Simulation summary

the reaction cyclo[CCCHCH(O)CH]* → CHCCCHCHO* on Ir(100) / harmonic transition-state theory on RPBE//rev-vdW-DF2 / log10 of the rate constant of the forward reaction in s⁻¹ at 200 °C: 4.4 / log10 of the rate constant of the forward reaction in s⁻¹ at 300 °C: 6.1 / log10 of the rate constant of the forward reaction in s⁻¹ at 400 °C: 7.2 / log10 k<sub>b</sub>(300 °C) in s⁻¹, backward reaction: 0.7
reaction Rh(EtCp)(chd)* + H* → Rh(chd)* + EtCpH* on Rh(211), EtCpH: 1-ethylcyclopentadiene, chd: 1,3-cyclohexadiene / harmonic transition-state theory on RPBE//rev-vdW-DF2 (remark: an adsorbate's ring lies on the surface, and has nearly left its metal; the path may rise further; only an estimate, as no saddle converged) / log10 of the forward rate constant in site⁻¹ s⁻¹ at 200 °C and unit coverages: -16.5 / log10 of the forward rate constant in site⁻¹ s⁻¹ at 300 °C and unit coverages: -11.2 / log10 of the forward rate constant in site⁻¹ s⁻¹ at 400 °C and unit coverages: -7.5